Calculated properties

KLiS [P4/nmm, No. 129]
functional: r2SCAN meta-GGA
pressure coefficient of the highest zone-center phonon frequency: 10.09 cm⁻¹ per GPa
Grüneisen parameter γ of the highest Γ-point mode: 0.76
pressure-induced shift rate of the highest-frequency Raman peak: 15.16 cm⁻¹ per GPa
minimum Grüneisen parameter of zone-center modes above 50 cm⁻¹: 0.76
bulk modulus under hydrostatic pressure: 31 GPa
maximum phonon frequency ω_max at the Gamma point (no NAC): 408 cm-1

YCuSe2 [R3m, No. 160]
functional: r2SCAN meta-GGA
pressure coefficient of the highest zone-center phonon frequency: 5.16 cm⁻¹ per GPa
Grüneisen parameter γ of the highest Γ-point mode: 1.42
pressure-induced shift rate of the highest-frequency Raman peak: 5.16 cm⁻¹ per GPa
minimum Grüneisen parameter of zone-center modes above 50 cm⁻¹: 1.02
bulk modulus under hydrostatic pressure: 65 GPa
maximum phonon frequency ω_max at the Gamma point (no NAC): 235 cm-1